At the HSE06 hybrid DFT level, a Si dangling bond (backed by three Si, a model of the Pb1 centre) with added S near the interface of Si4O5N2 on Si(001) (1.1 Å deep in Si, measured from interface 2) (remark: one site in one model; the site was built around H, so may be tight; a lower structure may be missing; the passivant also bonds to other atoms; not checked against measurements) shows a binding energy Eb referenced to an isolated S atom, positive for a bound state, with the defect charge unchanged at +1 of 2.99 eV, a binding energy Eb referenced to an isolated S atom, positive for a bound state, with the defect charge unchanged at 0 of 2.53 eV, a binding energy Eb referenced to an isolated S atom, positive for a bound state, with the defect charge unchanged at -1 of 2.83 eV, a binding energy relative to an isolated S atom with the Fermi level at the Si valence band maximum (positive = bound) of 2.99 eV, a sulfur binding energy referenced to the free atom for a Fermi level in the middle of the silicon band gap (positive when bound) of 2.56 eV and an Eb vs. free S atom (EF = EC of Si, positive if bound) of 2.82 eV.
According to HSE06 hybrid DFT, an In vacancy close to the interface between Al2O3 and the In-terminated InP(001) surface (IF 1, upper cation-terminated (001) InP face against Al2O3, depth 3.5 Å in InP, NN: 4 P) (remark: one site in one model; one charge is only metastable; includes a wider rearrangement of the stack; this method missed its lab check) has a trap energy ET − EV for the -1/-2 transition, with respect to the InP valence band of 1.80 eV, a CTL (-1/-2) depth below the InP CBM of -0.48 eV, a thermodynamic transition level ε(-1/-2) relative to the valence band maximum of amorphous Al2O3 of 3.55 eV and an EC − Et (-1/-2, a-Al2O3) of 1.89 eV.
At the binary-encounter-Bethe (BEB) theory on G0W0 levels//ωB97X-D3(BJ) level, gaseous SiH2(CF3) (name: dihydrido(trifluoromethyl)silicon) (remark: not checked against measurements) shows an electron ionization (EI) cross-section peak energy of 92 eV.
At the r²SCAN+rVV10//rev-vdW-DF2 level, SiFCH3* → SiCH3* + F* on the Mo/Si-terminated (110) surface of tetragonal MoSi2 (remark: the same calculation in rev-vdW-DF2 missed its lab check) shows an activation barrier relative to the adsorbed reactant of 0.45 eV.
At the HSE06 hybrid DFT level, interstitial Si in 3C-SiC (space group F-43m) (3C polytype, charge +2, spin 1, about C3v symmetry, nucleus: Si with 4 C at 1.83 Å and 6 Si at 2.38 to 2.40 Å, part of the defect and with the most spin) (remark: the ground state is unsure; the cell is far too small for this state; the isotropic part lacks core polarization) shows a ²⁹Si isotropic hf coupling (Axx + Ayy + Azz)/3 of -2.16 MHz and a b(²⁹Si) (A∥ = a + 2b) of 1.07 MHz.
According to RPBE on r²SCAN geometries, substitutional Si on the Al sublattice at an anti-phase boundary on (112) in RuAl (space group Pm-3m) (R = 1/2[11-1], after in-plane sliding away from the ideal structure) (remark: not checked against measurements) has an E_seg at the site nearest the fault plane, negative for binding of 0.151 eV and a ΔE_seg at the r2SCAN-preferred site near the fault (not the lowest-energy site in the present method), negative if bound of 0.183 eV.
According to DD-PBE0 on HSE06 geometries, Ni on Mg's site in MgO (space group Fm-3m) (charge +1, spin 1/2, about D4h symmetry, nucleus: O with 5 Mg at 2.09 to 2.11 Å and 1 Ni at 2.13 Å, 2.13 Å from the atom with the most spin, mean of 2 alike) has an a_iso(¹⁷O) of -47.7 MHz, an axial component of the ¹⁷O hyperfine tensor, (A∥ − A_iso)/2 of -14.4 MHz, a ¹⁷O NQCC of -1.93 MHz and a Voronoi spin population of the atom of 0.077 electrons.
At the r²SCAN+rVV10//rev-vdW-DF2 level, the surface reaction CH3CH(CH3)OH* → CH3CH(CH2)OH* + H* over Ru(0001) at a chd coverage of 1.9 per nm² (1.59 nm² cell, chd: 1,3-cyclohexadiene) (remark: the same calculation in rev-vdW-DF2 missed its lab check on clean surfaces' barriers; any barrier to entering the layer is left out) shows a transition-state level on the energy profile, with the gas-phase reactant as zero of -0.03 eV.
At the HSE06 + transition-state theory with r²SCAN prefactors level, a substitutional fluorine impurity (F_O) in an amorphous oxide of In and Zn in the atomic ratio 1:1 (mean across sites) (remark: a learned potential made the glass; not checked against measurements; a lower hop is often missed; one hop doesn't show how mobile it is) shows a log10 of the F hopping rate in s⁻¹ over the lowest barrier, charge state +1, at 100 °C of -10.8, a log10 of the F hopping rate in s⁻¹ over the lowest barrier, charge state +1, at 250 °C of -3.9 and a log10 of the F hopping rate in s⁻¹ over the lowest barrier, charge state +1, at 400 °C of -0.1.
At the RPBE on r²SCAN geometries level, indium at the niobium position (InNb) in NbAl3 (space group I4/mmm) (remark: not checked against measurements) shows a solution energy of In relative to bulk In and bulk Nb of 4.01 eV.
At the PBEsol on rescaled r²SCAN geometries level, the N_Ni–O_Ni defect pair, with both N and O off-center, in NiSi (space group Pnma) (MnP-type structure, 96-site supercell) (remark: not checked against measurements; may include binding to the vacancies beside the guests; the two sharing one site, which wasn't tried, may be lower; the interaction reaches far, so further shells and periodic images may matter; only an order of magnitude, with no vibrational entropy) shows a log10 of the equilibrium association constant K = [XY]/([X][Y]) in dilute solution at 100 °C (pair and free-solute concentrations per host atom) of 22.2 and a log10 of the equilibrium association constant K = [XY]/([X][Y]) in dilute solution at 400 °C (pair and free-solute concentrations per host atom) of 12.4.
At the LC-ωPBE-D3(BJ)/SMD//B3LYP-D4 level, the aqueous cleavage of the Ge-Ge bond of Ge(GeH3)2(OH)-GeH3 (a cluster model of germanium) by water (helped by NH3) (3 further explicit waters, etchant at 1 mol/L, associative path) (remark: this method missed its lab check; the change with temperature is unreliable; ωB97M-V's barriers for Ge and SiGe are far above those from measured etch rates) shows a per-bond log10 TST rate (rate in s⁻¹) for 1 M etchant at T = 80 °C of -6.5.
According to rev-vdW-DF2//r²SCAN+rVV10, the etch step *InCl2 + Cl2(g) → *InCl2-Cl + Cl (on 1 As and 1 In), where Cl is shared with In (Cl2 splitting its Cl-Cl bond; once the site has reacted with 2 Cl2) on bare In0.5Ga0.5As(110) (1.46 nm² cell) (remark: not checked against measurements; a barrierless path may exist; a lower path may exist; a surface atom is also pulled from its site; the alloy is an ordered stand-in; the saddle may be that of another motion) has an activation energy from the initial state of 0.29 eV, a saddle-point energy relative to the separated reactants of -0.37 eV and an effective barrier, defined as the largest rise from any state to a later state of 0.29 eV.
At the r²SCAN with a full core hole level, an O atom (neighbours Ga at 1.87 Å (which has 5 O), Ga at 1.87 Å (4 O), Ga at 1.96 Å (5 O)) in amorphous InGaZnO4 of low density (4.75 g/cm³) (defect-free, quenched sample 7, 1 eV broadening, energy scale calibrated to ZnO's measured peak) (remark: not checked against measurements; a learned potential made the glass) shows a σ_peak (O K-edge absorption, 1st of 2 peaks) of 1.32 Mb and an absolute height of the 2nd of 2 peaks in the oxygen K-edge absorption spectrum of 1.08 Mb.
According to r²SCAN+rVV10, the reaction O-AlBr2* + H2O → O-AlBr(OH)* + HBr (co-reactant's ligand exchange; following O-H* + AlBr3 → O-AlBr2* + HBr; the grafted Al is bonded to one O and one OH of the surface) on α-cristobalite SiO2(101) slab with 4.9 single Si–OH groups per square nanometer of surface (1.63 nm² surface cell) (remark: includes a rearrangement of the surface) has a zero-point energy correction to the adsorption energy before reaction of 0.11 eV.
At the r²SCAN on r²SCAN+rVV10 geometries level, an I atom (bonded to H, and to Cu of the surface) of intact adsorbed HI on Cu(111) (clean surface) (surface coverage 1.14 nm⁻²) (remark: at best metastable, as a reacted form is lower) shows an I Bader charge (ground state) of 0.12 e, a Bader charge of I with the core hole (hole charge included) of 0.32 e and a ΔN_Bader of the adsorbate (core-hole state minus ground state, overestimates charge transfer) of 0.77.
At the RPBE//r²SCAN+rVV10 level, the reaction TiCl3* → TiCl2* + Cl* (further dissociation; following TiCl4 → TiCl3* + Cl*; the grafted Ti is bonded to one N of the surface) on clean (100) surface of TiN (surface cell area 1.16 nm²) (remark: not checked against measurements) shows a reaction energy of 0.87 eV and a reaction energy for forming the product at the most favourable site found of 0.64 eV.
According to transition-state theory on r²SCAN+rVV10, one CO2 molecule in a-GeSe2 (bottleneck of one cell, d(center–nearest atom) = 1.75 Å in the unperturbed host, guest–host d_min = 2.99 Å for C···Se) (remark: not checked against measurements; a learned potential made the glass; counted from a lower form of the glass; uncertain by an order of magnitude or more; a real film may be far more permeable) has a log10 permeability coefficient (mol m⁻¹ s⁻¹ Pa⁻¹) for that cell at 200 °C, dilute gas of -25.3 and a log10 permeability coefficient (mol m⁻¹ s⁻¹ Pa⁻¹) for that cell at 400 °C, dilute gas of -22.3.
At the r²SCAN + one-dimensional multiphonon theory with HSE06 coupling level, interstitial H next to interstitial O in beta-Ga2O3 (space group C2/m) (net spin 1 μB at charge 0 and 0 μB at charge -1, in a metastable form at charge 0) (remark: one charge is never the lowest (negative U); the host also self-traps holes; from an extrapolated curve; near or past the s-wave limit, so it only shows fast capture; such values missed their lab check badly, and real capture can be far faster) shows a direct nonradiative multiphonon hole capture cross section at T = 300 K, initial charge state -1 of 3e-12 cm².
At the DFT (PBEsol) level, intergranular diffusion of F along the Σ9 (114)[1-10] symmetric tilt boundary in fcc Ir (remark: the same calculation in r2SCAN missed its lab check) shows an Arrhenius activation energy for diffusion along [1-10], including any point-defect formation term of 0.84 eV, an Arrhenius activation energy for diffusion along [22-1], including any point-defect formation term of 3.53 eV, a change in diffusion activation energy from bulk to boundary (direction of lowest activation energy) of -2.43 eV and a lowest grain-boundary diffusion activation energy relative to bulk, including the segregation energy of -4.00 eV.
At the r2SCAN meta-GGA level, Ag on Zn's site next to Al on Zn's site in wurtzite ZnO (space group P63mc) (charge +1, C1 symmetry, atom: the defect's Al, with 4 O as neighbours) shows a largest principal self-force constant with all other atoms frozen of 28.0 eV/Å², an on-site force constant along the intermediate principal axis (all other atoms fixed) of 24.7 eV/Å² and an on-site IFC (softest axis, other atoms fixed) of 23.5 eV/Å².
According to r2SCAN meta-GGA, cleavage along the (100) plane of Ir3Ta (space group Pm-3m) (AuCu₃-type structure, d = 1.95 Å at the cleavage plane, terminations Ir–Ta and Ir) has a cleavage stress σ at an opening of 0.15 Å (unrelaxed) of 26.5 GPa, a cleavage stress σ at an opening of 0.3 Å (unrelaxed) of 41.6 GPa, a cleavage stress σ at an opening of 0.45 Å (unrelaxed) of 48.7 GPa, a cleavage stress σ at an opening of 0.6 Å (unrelaxed) of 50.6 GPa, a cleavage stress σ at an opening of 0.8 Å (unrelaxed) of 47.9 GPa and a cleavage stress σ at an opening of 1.05 Å (unrelaxed) of 40.5 GPa.
According to RPBE on rescaled PBEsol geometries, the B step (close-packed, with a triangular microfacet) on the (111) surface of Co (space group Fm-3m) (unreconstructed, one layer high, from the vicinal (775) surface with terraces 13.4 Å wide) (remark: such dipoles came out smaller than the few measured ones) has a dipole moment per step-edge period μ_step (positive for a work function decrease) of 0.204 D.
At the rev-vdW-DF2 level, SiH3Cl adsorbed on Si-terminated C54-TiSi2(111) precovered with 3.9 (Cp) per nm² (1.82 nm² surface supercell) (remark: the layer has a lower arrangement that the search missed) shows a q_ads (Bader) of -0.03 e, a ΔΦ_ads of 0.15 eV and a harmonic ν_max of the adsorbate of 2220 cm^-1.